{"compound": "Ru (ruthenium metal)", "space_group": "Fm-3m, cubic", "system": "tensile loading in the [111] direction, uniaxial stress state", "method": "DFT-r2SCAN", "remark": "past the first instability in r2SCAN", "d_min(Ru–Ru) at peak stress (neighbor pairs of the unstrained lattice) [Å]": 2.61, "largest separation of initially neighboring ruthenium atoms at the highest stress reached [Å]": 3.02}
{"compound": "hydroxylated monoclinic HfO2(-111) surface (2.3 terminal OH/nm², 2.3 bridging OH/nm²)", "system": "Hf atom (in C2H7HfO3; bonded to 3 O, and to 2 O of the surface) of the adsorbed product of the step O-Hf(OMe)3* + H2O → O-Hf(OH)(OMe)2* + MeOH (earlier: Hf(OMe)4 monomer binds at O-H and loses OMe as MeOH), 0.76 nm⁻² coverage", "method": "r²SCAN on r²SCAN+rVV10 geometries", "remark": "the product may have lower forms", "Bader effective charge of hafnium in the ground state [e]": 2.57, "atoms-in-molecules (AIM) charge on Hf with the core vacancy present and its charge counted [e]": 2.73, "change in adsorbate Bader electron population from the ground state to the core-hole state (overestimates electron transfer)": 0.44}
{"compound": "a-InGaZnO4", "system": "Zn atom (with a share of the trapped electrons; neighbours O at 1.99, 2.04, 2.04 and 2.19 Å; nearest metal In at 2.67 Å; 2.19 Å from the defect) at an O vacancy holding one H (charge -1; as H on metal; the missing O was bonded to 2 In, 1 Ga and 1 Zn; nearest metals In at 2.1 Å, Ga at 2.1 Å, Zn at 2.2 Å, In at 2.3 Å and Zn at 3.3 Å)", "method": "HSE06 ΔSCF on r²SCAN geometries", "remark": "not checked against measurements; a learned potential made the glass; it may ionize in a larger cell; metals trap two of the electrons, and in HSE06 such forms are almost never as stable as charge +1; without the cell's charged background, about 0.2 eV higher per unit of positive charge", "Zn 2p XPS binding energy shift vs. the mean over Zn atoms in the defect-free film [eV]": -0.49}
{"compound": "otherwise H-covered Si(001) with a (2×1) reconstruction", "system": "reaction Si3H8(g) → SiH(SiH3)2* + H* (dissociative adsorption) at neighbouring atoms of two dimers in one row (bare Si and bare Si), 2.36 nm² simulation cell", "method": "r²SCAN+rVV10", "remark": "the saddle may be that of another motion", "transition-state interatomic distance of the Si–Si bond made in the reaction [Å]": 3.37, "TS distance between the H and Si atoms that become bonded [Å]": 1.74, "R(Si-H) in the transition-state geometry, bond broken [Å]": 1.64, "lower bound on the imaginary frequency of the transition state [cm-1]": 37}